HSE06 hybrid DFT predicts that a Ga vacancy with added 3 H near the interface of Al2O3 on GaN(0001) (in the GaN, 0.8 Å away from interface 1 with Al2O3, gallium face (0001)) (remark: one site in one model; the defect moves or rebonds away from this site; its depth differs with its charge; this method missed its lab check) has an isotropic N-14 hyperfine coupling of the atom with the most spin (charge state +5) of 18.0 MHz. HSE06 hybrid DFT predicts that V_Ga near the interface of Al2SiO5 with the (0001) face of GaN (GaN side of interface 1, the Ga-face (0001) of GaN facing Al2SiO5, 3.5 Å in, 4 N neighbours) (remark: one site in one model; this method missed its lab check) has an isotropic N-14 hyperfine coupling of the atom with the most spin (charge state 0) of 11.7 MHz. HSE06 hybrid DFT gives a silicon dangling bond bonded to three N with As substituted for the silicon atom, near the interface of Si3N4 on the polar faces of Al0.25Ga0.75N (N-face (000-1) Al0.25Ga0.75N/a-Si3N4 interface 2, 1.0 Å into the Si3N4) (remark: one site in one model; this method missed its lab check) an isotropic N-14 hyperfine coupling of the atom with the most spin (charge state +1) of 25.4 MHz. HSE06 hybrid DFT gives a single oxygen vacancy with an added NH unit near the amorphous SiO2/amorphous InGaZnO4 heterointerface (within non-crystalline InGaZnO4, 2.2 Å from interface no. 1) (remark: one site in one model; the passivant doesn't stay bonded at the defect; the defect moves or rebonds away from this site; this method missed its lab check) an isotropic N-14 hyperfine coupling of the atom with the most spin (charge state +3) of 35.5 MHz. HSE06 hybrid DFT predicts that N substituting for O near the a-HfO2/a-InGaZn4O7 interface (interface 2, depth 1.7 Å into a-HfO2, 3 hafnium neighbors) (remark: one site in one model; this method missed its lab check) has an isotropic N-14 hyperfine coupling of the atom with the most spin (charge state +4) of 46.3 MHz.